compound	symmetry	method	result
B4 Nd1 Os4	P4_2/n, #86	r²SCAN	ρλ along the worst axis 21.9 ×10⁻¹⁶ Ω m²
In1 Pt2 Sc1 Sr1	I-4m2, #119	r²SCAN	ρλ along the worst axis 17.3 ×10⁻¹⁶ Ω m²
CaRuGe3	I4mm	r²SCAN	ρλ along the worst axis 17.5 ×10⁻¹⁶ Ω m²
Al1 Pd1 Pt2	Fmmm, #69	r²SCAN	ρλ along the worst axis 13.7 ×10⁻¹⁶ Ω m²
Ga2 Mg1 Pd1 Sr1	Imm2, #44	r²SCAN	ρλ along the worst axis 15.2 ×10⁻¹⁶ Ω m²
SrCu3Sb2	C2/m	r²SCAN	ρλ along the worst axis 67.2 ×10⁻¹⁶ Ω m²
In1 Pd1 Ti2	P4/mmm, #123	r²SCAN	ρλ along the worst axis 18.2 ×10⁻¹⁶ Ω m²
Au5 Cu1 In2	Pbam, #55	r²SCAN	ρλ along the worst axis 11.9 ×10⁻¹⁶ Ω m²
As4 Mn1 Ni3 Y2	P-4m2, #115	r²SCAN	ρλ along the worst axis 52.0 ×10⁻¹⁶ Ω m²
SrPt3Ge	I4mm	r²SCAN	ρλ along the worst axis 41.6 ×10⁻¹⁶ Ω m²
NbCo3	R-3m	r²SCAN	ρλ along the worst axis 18.2 ×10⁻¹⁶ Ω m²; current spin polarisation P -20 %
Co1 Cu1 K1 Se3	P2_1/m, #11	r²SCAN	ρλ along the worst axis 455 ×10⁻¹⁶ Ω m²
Hf2 N6 Ti3 Zr1	C2/m, #12	r²SCAN	ρλ along the worst axis 8.65 ×10⁻¹⁶ Ω m²
La1 Nb8 O14	Pbam, #55	r²SCAN	ρλ along the worst axis 189 ×10⁻¹⁶ Ω m²
Au2 Si2 Sr1	I4/mmm, #139	r²SCAN	ρλ along the worst axis 15.3 ×10⁻¹⁶ Ω m²
manganese distannide	I4/mcm, #140	r²SCAN	ρλ along the worst axis 26.5 ×10⁻¹⁶ Ω m²
O4 Sc2 Y1	Cmcm, #63	r²SCAN	ρλ along the worst axis 138 ×10⁻¹⁶ Ω m²
Zn3 Zr4	P6/mmm, #191	r²SCAN	ρλ along the worst axis 16.3 ×10⁻¹⁶ Ω m²
Al9 Hf2 Sc1	P4/mmm, #123	r²SCAN	ρλ along the worst axis 13.4 ×10⁻¹⁶ Ω m²
La6AsTe5	C2/m	r²SCAN+rVV10	ρλ along the worst axis 25.5 ×10⁻¹⁶ Ω m²
Pd1 Sc6 Te2	P-62m, #189	r²SCAN	ρλ along the worst axis 57.2 ×10⁻¹⁶ Ω m²; current spin polarisation P 11 %
CaYPd5Ge2	P4/mmm	r²SCAN	ρλ along the worst axis 15.8 ×10⁻¹⁶ Ω m²
Au4SnSb	P1	r²SCAN	ρλ along the worst axis 16.3 ×10⁻¹⁶ Ω m²
Hf1 Mg2 N6 Zr3	C2/m, #12	r²SCAN	ρλ along the worst axis 16.0 ×10⁻¹⁶ Ω m²